DFT results

* ordered Hf0.5Zr0.5O2 in Pc, #7, pair made of nitrogen replacing oxygen and nitrogen replacing oxygen (N_O–N_O), polar orthorhombic phase, Hf and Zr in alternate (001) planes, charge -1, spin 1/2, on the O site with 2 Hf and 1 Zr at a mean 2.11 Å and the O site with 2 Hf and 2 Zr at a mean 2.19 Å, about C1 symmetry, nucleus: Zr with 5 O at 2.06 to 2.29 Å and 2 N at 2.09 to 2.21 Å, 2.21 Å from the atom with the most spin: HSE06 (remark: this charge is never the stable one) Voronoi spin population of the atom -0.015 electrons, s-orbital spin population in the atom's PAW sphere -0.003 electrons, d-projected spin magnetization within the atom's PAW sphere -0.012 electrons, f-electron spin density integrated over the atomic PAW sphere 0.001 electrons
* cubic Y2O3, pair made of fluorine replacing oxygen and hafnium replacing yttrium (F_O–Hf_Y), charge state 0, at the Y site coordinated by 6 O at 2.25–2.33 Å: r²SCAN QTAIM charge of a single Y atom 2.1 Å away from the defect centre 2.15 e, QTAIM charge of a single Y atom 2.4 Å away from the defect centre 2.11 e, QTAIM charge of a single O atom 2.4 Å away from the defect centre -1.47 e, QTAIM charge of a single Y atom 2.9 Å away from the defect centre 2.08 e, O Bader charge (mean of 2 atoms, 2.9 Å from defect centre) -1.45 e, O Bader charge (mean of 2 atoms, 3.1 Å from defect centre) -1.46 e
* amorphous 2:1:3 indium-gallium-zinc oxide, O atom (neighbours Ga at 1.95 Å (which has 5 O), Zn at 2.11 Å (3 O), In at 2.34 Å (5 O), In at 2.36 Å (6 O), In at 2.46 Å (5 O); 2.1 Å from the defect) at an O vacancy (charge 0; the missing O was bonded to 2 In and 1 Zn; nearest metals Zn at 1.3 Å, In at 2.1 Å, In at 2.2 Å, Ga at 2.9 Å and Ga at 3.0 Å): r²SCAN (remark: such values missed their lab check; a learned potential made the glass; the sign means little, as η is near 1) ¹⁷O quadrupolar coupling constant C_Q -2.16 MHz, asymmetry parameter η of the electric field gradient tensor 0.93
* α-Al2O3 in R-3c, Rh on Al's site, charge -1, spin 1/2, about C1 symmetry, nucleus: O with 3 Al at 1.82 to 1.98 Å and 1 Rh at 2.07 Å, 2.07 Å from the atom with the most spin: r2SCAN on HSE06 geometries (remark: in a test radical the isotropic part was over 25% off the all-electron value) ¹⁷O isotropic hyperfine coupling constant -14.3 MHz, anisotropic ¹⁷O hyperfine coupling constant b (A∥ = a + 2b) -2.27 MHz
* wurtzite AlN, pair made of scandium replacing aluminum and a nitrogen self-interstitial (Sc_Al–N_i), charge +1, spin 1, about Cs symmetry, nucleus: N with 1 N at 1.26 Å, 2 Al at 1.91 Å and 1 Sc at 2.44 Å, part of the defect, 1.26 Å from the atom with the most spin: PBEsol on HSE06 geometries isotropic ¹⁴N hfcc 4.10 MHz, nitrogen-14 anisotropic hyperfine parameter (A∥ − a)/2 -8.74 MHz, e²Qq/h (¹⁴N) -1.14 MHz, Voronoi spin population of the atom 0.645 electrons
* reactant complex (RC) for the ligand-exchange reaction GaH(C2H5)2 + AlH3 → GaH2(C2H5) + AlH2(C2H5) in the gas phase, singlet spin state: ωB97X-D3(BJ) Ga-C bond length (bond that breaks during the reaction) 1.96 Å, bond order (Mayer) of the Ga–C bond broken on going from reactants to products 1.03, Al-H bond length (bond that breaks during the reaction) 1.73 Å, bond order (Mayer) of the Al–H bond broken on going from reactants to products 0.53, r(Ga–H) for the bond made in the reaction 1.78 Å, MBO(Ga–H) for the bond formed during the reaction 0.41
* amorphous Ga-Zn oxide (Ga:Zn = 2:1), O atom (bonded to 2 Ga and 2 Zn; 3.35 Å from the defect) at interstitial H (charge +1; as a hydroxyl; nearest metals Ga at 2.3 Å, Ga at 2.5 Å, Ga at 2.5 Å, Ga at 2.7 Å and Zn at 2.8 Å): r²SCAN (remark: such values missed their lab check; a learned potential made the glass; includes a lasting rearrangement of the glass) ¹⁷O quadrupolar coupling constant C_Q -3.07 MHz, asymmetry parameter η of the electric field gradient tensor 0.20
* amorphous 5:1:6 indium-gallium-zinc oxide, O atom (bonded to 2 In and 2 Zn; 3.07 Å from the defect) at an O vacancy with one H 2.5 Å away (charge -1; as H on metal; the missing O was bonded to 2 In and 2 Zn; the metals nearest to the vacant site are In at 1.6 Å, In at 1.9 Å, In at 2.5 Å, Zn at 2.5 Å and Zn at 2.8 Å): LAK on r2SCAN geometries (remark: such values missed their lab check; a learned potential made the glass; it may ionize in a larger cell; metals trap two of the electrons, and in HSE06 such forms are almost never as stable as charge +1; includes a lasting rearrangement of the glass; the sign means little, as η is near 1) ¹⁷O quadrupolar coupling constant C_Q 2.55 MHz